Calculated properties

H/Si(100)-(2×1) at 1 ML coverage (one H on each dimerized Si), band of the N-C stretch of CH2 bonded to C and N (mixed with the N-C stretch of CH3 bonded to N; skeletal bend at Hf bonded to three N and Si; the higher in wavenumber of 2 such; 3 modes per cell) at the reacting site after the step Si-H* + Hf(NEtMe)4 → Si-Hf(NEtMe)3* + HNEtMe, slab model with a cell area of 1.2 nm² by r²SCAN+rVV10 (remark: not checked against measurements; this method's intensities are noisy on Si and Ge, and weak ones by twofold or more; the product may have lower forms) → I$_{IR}$ per cell (E ⊥ surface) 21 km/mol
OH-terminated α-cristobalite SiO$_2$(101) with 4.9 single Si-OH groups per nm², band of the Hf-O stretch of OH bonded to Hf (mixed with the motion of the slab's own bonds; the highest in wavenumber of 3 such; one mode per cell) at the reacting site before the step Hf-O-H* + SiCl4 → Hf-O-SiCl3* + HCl (earlier: HfCl4 binds at O-H and loses Cl as HCl, then H2O replaces the grafted group's Cl with OH, releasing HCl (three times)), slab model with a cell area of 1.6 nm² by GGA-PBEsol (remark: not checked against measurements; less sure, as it couples to atoms that were held; rough, from few k-points) → total in-plane IR intensity per cell (both components added) 100 km/mol